Simulation summary

Calculations on the etch step (*Si)2(*SiCl)SiCl + H2O(g) → (*Si)2(*SiCl)Si(OH) + HCl(g) (H2O replacing Cl) on Cl-terminated Si(100)-(2×1) (one Cl per dimer atom) (simulation box with 1.18 nm² in-plane area) with r2SCAN+rVV10 yield a change in surface-normal dipole per cell at the TS vs. the pre-reaction surface (outward positive) of 0.28 e Å, a q_Hirshfeld(reacting Si, TS) of 0.14 e, a q_Hirshfeld(reacting Cl, TS) of -0.21 e, a q_Hirshfeld(reacting O, TS) of -0.14 e, a q_Hirshfeld(reacting H, TS) of 0.14 e and an outward surface dipole change per cell from before to after the step, with any gas-phase product removed of 0.13 e Å.